compound	space group	system	method	remark	result
A15 V3Si	Pm-3n	+1% biaxial strain in the (111) plane, other dimensions held	revTPSS	-	density of states within about 0.2 eV of the Fermi energy 1.518 states/eV per atom
Ni2Ge	P63/mmc	+1% biaxial strain in the (0001) plane	WC	-	density of states within about 0.2 eV of the Fermi energy 0.617 states/eV per atom; strain energy 2.828 meV/atom; avg. in-plane stress (+ = tension) 3.764 GPa
NbMoS2Se2	P3m1	under biaxial strain of -2.4% in the (0001) plane	DFT (LDA)	-	density of states within about 0.2 eV of the Fermi energy 0.463 states/eV per atom
MoReTe4	P-6m2	-	DFT-PBE	-	density of states within about 0.2 eV of the Fermi energy 0.554 states/eV per atom; spin polarisation in the vicinity of the Fermi level 28.07 %
VWSe4	Cmmm	keeping the NbWSe4 lattice	DFT-PBEsol	-	density of states within about 0.2 eV of the Fermi energy 0.854 states/eV per atom; spin polarisation in the vicinity of the Fermi level 14.20 %; largest single-site spin moment (m_max) 0.628 μB
ZrMoSe3Te	P3m1	under biaxial strain of -1.6% in the (0001) plane	optB88-vdW	-	density of states within about 0.2 eV of the Fermi energy 0.456 states/eV per atom; strain energy 5.131 meV/atom; avg. in-plane stress (+ = tension) -1.865 GPa
CuInBr4	P3m1	-	optB88-vdW	-	density of states within about 0.2 eV of the Fermi energy 1.129 states/eV per atom; largest single-site spin moment (m_max) 0.005 μB
ZrZn3	Pm-3m	-	WC	-	density of states within about 0.2 eV of the Fermi energy 0.648 states/eV per atom; Fermi velocity averaged over the Fermi surface 4.332 10⁵ m/s; shear modulus (VRH average) 51.91 GPa; Young's modulus E in the Hill approximation 134.8 GPa; C11 148.5 GPa; C12 92.91 GPa
TaTiSiGe	Pmm2	keeping the ZrTiSiGe lattice	DFT-PBEsol	doubtful	density of states within about 0.2 eV of the Fermi energy 0.520 states/eV per atom
CsCl-type IrAl	-	-	DFT-r2SCAN	doubtful	density of states within about 0.2 eV of the Fermi energy 0.207 states/eV per atom
CrNiAs2Se6	C2	at 8 GPa	rev-vdW-DF2	-	density of states within about 0.2 eV of the Fermi energy 0.304 states/eV per atom; spin polarisation in the vicinity of the Fermi level -4.66 %; largest single-site spin moment (m_max) 2.200 μB
SnSi2CGe2	I-4m2	under biaxial strain of +1.6% in the (001) plane	DFT-PBEsol	doubtful	density of states within about 0.2 eV of the Fermi energy 0.290 states/eV per atom; strain energy 2.170 meV/atom
NiCu2	I4/mmm	keeping the PtCu2 lattice	DFT-PBEsol	doubtful	density of states within about 0.2 eV of the Fermi energy 0.654 states/eV per atom
AlB3N2P2	P3m1	P = 1 GPa	DFT (LDA)	-	density of states within about 0.2 eV of the Fermi energy 0.156 states/eV per atom
Pb3Si5	P3m1	-	DFT-PBEsol	-	density of states within about 0.2 eV of the Fermi energy 0.268 states/eV per atom
TaWNb	Amm2	-	DFT-r2SCAN	-	density of states within about 0.2 eV of the Fermi energy 0.938 states/eV per atom